DFT results

Compound	Symmetry	Case	Functional	Remark	Bader charge of the Cr atom (defect charge +4) [e]	Bader charge of the Cr atom (defect charge +3) [e]	Bader charge of the Cr atom (defect charge +2) [e]	Bader charge of the Cr atom (defect charge +1) [e]	Bader charge of the Cr atom (defect charge -2) [e]	Bader charge of the Cr atom (defect charge -3) [e]
wurtzite BeO	P63mc	interstitial Cr	r2SCAN	may be far off, from a poor partition	2.01	1.77	1.25	0.64	-1.35	-0.34